DFT results

r2SCAN meta-GGA predicts that ZrIBr (space group R3m) has a calculated band-gap energy of 0.8 eV.
When LaTaON2 (perovskite) is measured, the optical gap is 2.0 eV (powder, from absorption onset wavelength, diffuse reflectance). rev-vdW-DF2 predicts that lanthanum tantalum oxynitride (LaTaON<sub>2</sub>) (space group No. 33) has a calculated band-gap energy of 1.1 eV.
r2SCAN+rVV10 gives Zr2Se3 (space group R-3) a calculated band-gap energy of 0.0 eV.
DD-RSH-CAM with spin-orbit coupling predicts that Li<sub>3</sub>Mg<sub>2</sub>ZnAs<sub>3</sub> (space group No. 119) has a calculated band-gap energy of 1.9 eV.